Calculated properties

compound & space group & system & theory & remark & result \\
\hline
Ti5Co2 & C2/c & neutral Co interstitial, 28-atom cell & DFT-LDA & doubtful: the average over energy may be far from the value at the Fermi level itself, and can even change the other way & density of states within about 0.4 eV of the Fermi energy 1.065 states/eV per atom \\
Pd$_{4}$AuIn$_{3}$ & P4/mmm, No. 123 & Au$_{In}^{0}$ defect (site 2 of 3), supercell size: 32 atoms & DFT-LDA & - & density of states within about 0.4 eV of the Fermi energy 0.374 states/eV per atom \\
Ba$_{4}$Ga$_{3}$Ge & Pmm2, No. 25 & - & r²SCAN & - & density of states within about 0.4 eV of the Fermi energy 0.803 states/eV per atom \\
Y4O & Pm-3m & Lu substituting for Y (12-fold site), 1 in 32 & SG4 & - & density of states within about 0.4 eV of the Fermi energy 1.194 states/eV per atom \\
V$_{5}$RhPt$_{4}$ & P4/mmm, No. 123 & Zn$_{Pt}$ defect (site 1 of 2), 12.5% Zn-doped & BEEF-vdW & - & density of states within about 0.4 eV of the Fermi energy 1.028 states/eV per atom \\
Gd$_{4}$RhIn & F$\bar{4}$3m, No. 216 & Ge$_{In}$ defect, 1 out of 4 & mBEEF & - & density of states within about 0.4 eV of the Fermi energy 0.860 states/eV per atom; spin polarisation in the vicinity of the Fermi level 10.04 %; total spin moment per cell 121.7 μB; largest atomic spin magnetic moment 7.171 μB \\
Nb2AlSb3 & P-4m2 & Bi substituting for Sb (8-fold site), 1 in 24 & GGA-PBEsol & - & density of states within about 0.4 eV of the Fermi energy 0.292 states/eV per atom \\
Mg$_{5}$HfAu$_{6}$ & C2/m, No. 12 & - & r²SCAN+SOC & - & density of states within about 0.4 eV of the Fermi energy 0.345 states/eV per atom \\
RuNbO4 & P-421m & F substituting for O (next to 1 Nb and 2 Ru), 1 in 16 & r²SCAN & - & density of states within about 0.4 eV of the Fermi energy 0.336 states/eV per atom \\
B1 CdO & - & Br$_{O}$ defect, 1 out of 16 & rSCAN & - & density of states within about 0.4 eV of the Fermi energy 0.038 states/eV per atom \\
Sc$_{6}$Sn$_{2}$O & P$\bar{3}$m1, No. 164 & H$_{i}^{0}$ defect, supercell size: 27 atoms & r²SCAN-L & - & density of states within about 0.4 eV of the Fermi energy 1.072 states/eV per atom \\
ZrCuGe2 & P4/nmm & As substituting for Ge (4-fold site), 1 in 16 & r²SCAN+SOC & - & density of states within about 0.4 eV of the Fermi energy 0.320 states/eV per atom \\
La$_{6}$Rh$_{2}$CoPt & R3, No. 146 & Vac$_{Rh}^{0}$ defect (next to 1 Co and 6 La), supercell size: 30 atoms & r²SCAN & - & density of states within about 0.4 eV of the Fermi energy 0.779 states/eV per atom \\
MgYAu4Al2 & R-3m & neutral Mg vacancy, 32-atom cell & AM05 & - & density of states within about 0.4 eV of the Fermi energy 0.367 states/eV per atom \\
SnSiGe$_{2}$ & P3m1, No. 156 & - & r²SCAN & doubtful & density of states within about 0.4 eV of the Fermi energy 0.165 states/eV per atom \\
Li$_{2}$NiO$_{6}$I & R3, No. 146 & Pt$_{Ni}$ defect, 1 out of 4 & r²SCAN & doubtful & density of states within about 0.4 eV of the Fermi energy 0.313 states/eV per atom; spin polarisation in the vicinity of the Fermi level -22.10 %; total spin moment per cell 7.683 μB; largest atomic spin magnetic moment 1.833 μB \\
Hf4Bi5Sb3 & Fmm2 & - & OFR2 & doubtful & density of states within about 0.4 eV of the Fermi energy 0.350 states/eV per atom \\
NbW$_{6}$Al & C2/m, No. 12 & - & MS-B86bl & - & density of states within about 0.4 eV of the Fermi energy 0.628 states/eV per atom \\
Mg$_{4}$RhPd$_{2}$Au & R$\bar{3}$m, No. 166 & Vac$_{Au}^{0}$ defect, supercell size: 32 atoms & GGA-PBEsol & - & density of states within about 0.4 eV of the Fermi energy 0.373 states/eV per atom \\
Pt$_{2}$Pd & I4/mmm, No. 139 & Ni$_{Pt}$ defect, 1 out of 18 & r²SCAN & doubtful: the run may have ended in a false, metastable or unconverged electronic or spin state & density of states within about 0.4 eV of the Fermi energy 1.524 states/eV per atom; total spin moment per cell 0.032 μB; largest atomic spin magnetic moment 0.006 μB \\
Ti$_{4}$Ru$_{5}$Al & P4/mmm, No. 123 & Hf$_{Ti}$ defect (14-fold site), 12.5% Hf-doped & HSE12s & - & density of states within about 0.4 eV of the Fermi energy 0.201 states/eV per atom \\
Sc$_{3}$PtGa$_{5}$ & P$\bar{6}$2m, No. 189 & Ga$_{Sc}^{0}$ defect, supercell size: 27 atoms & r²SCAN+SOC & - & density of states within about 0.4 eV of the Fermi energy 0.261 states/eV per atom \\
CsPd$_{2}$F$_{5}$ & C2/c, No. 15 & - & r²SCAN+D3(BJ)-ATM & - & density of states within about 0.4 eV of the Fermi energy 0.492 states/eV per atom \\
Ti5Sn3 & P63/mcm, no. 193 & potassium incorporated on the titanium sublattice (15-fold site), 1/20 substitution & DFT-LDA & - & density of states within about 0.4 eV of the Fermi energy 0.967 states/eV per atom \\
Sc$_{4}$Zn & I4/mmm, No. 139 & - & r²SCAN & - & density of states within about 0.4 eV of the Fermi energy 1.350 states/eV per atom \\
Ge$_{5}$Si$_{5}$C$_{2}$ & P1, No. 1 & - & vdW-DF2 & - & density of states within about 0.4 eV of the Fermi energy 0.120 states/eV per atom \\
Sc$_{2}$FePt & Fm$\bar{3}$m, No. 225 & - & GGA-PBEsol & - & density of states within about 0.4 eV of the Fermi energy 0.500 states/eV per atom \\
Ni$_{3}$GaC & R$\bar{3}$m, No. 166 & - & GGA-PBEsol & - & density of states within about 0.4 eV of the Fermi energy 0.512 states/eV per atom \\
CuAgRhI$_{6}$ & R3, No. 146 & - & v2-sregTM & - & density of states within about 0.4 eV of the Fermi energy 0.787 states/eV per atom \\
TaPd$_{9}$Sb$_{2}$ & P4/mmm, No. 123 & Ta$_{Sb}^{0}$ defect, supercell size: 24 atoms & r²SCAN-L & - & density of states within about 0.4 eV of the Fermi energy 0.550 states/eV per atom \\
AuIn2 & Fm-3m & Ge substituting for In, 1 in 16 & HSE & - & density of states within about 0.4 eV of the Fermi energy 0.296 states/eV per atom \\
Ca$_{3}$Mg$_{7}$Zn$_{4}$ & C2/m, No. 12 & In$_{Mg}$ defect (3-fold site), 1 out of 21 & PBEsol+D3(BJ) & - & density of states within about 0.4 eV of the Fermi energy 0.551 states/eV per atom \\